First-principles data

1. tetragonal WMoO6 (P4mm, no. 99): r2SCAN meta-GGA formation energy from the elements -2.18 eV/atom